DFT results

| formula | case | functional | remark | result |
|---|---|---|---|---|
| M-phase (P21/c) ZrO2 (001) film with 6 layers of metal ions and vacuum on both sides | 2x1 slab supercell without adsorbates | r2SCAN+rVV10 | not checked against measurements; the k-mesh can miss a band edge | EA (bulk band edge, mean of both faces) 4.16 eV |
| freestanding HfO2 membrane with (101) faces and 8 cation layers, derived from the polar oIII polymorph (Pca2_1) | polar axis along c, 3 NH3 adsorbed on each surface per 36 Å² cell | one-shot HSE06 on r2SCAN+rVV10 orbitals and geometries | not checked against measurements; it may have no barrier to the lower form; some molecules are loosely bound and turn easily; sensitive to the arrangement of H; only metastable; the k-mesh can miss a band edge | electron affinity χ of the positively poled surface, referenced to the bulk conduction band minimum -1.21 eV; EA (bulk band edge, negative polar face) 1.29 eV |
| unsupported 7-cation-layer Hf0.5Zr0.5O2 (001) slab cleaved from the tetragonal P42/nmc phase | Miller indices referred to a 3.6 × 3.6 × 5.2 Å cell, alternating Hf and Zr planes, clean surface | HSE06 on r2SCAN+rVV10 geometries | not checked against measurements; the k-mesh can miss a band edge | EA (bulk band edge, mean of both faces) 3.03 eV |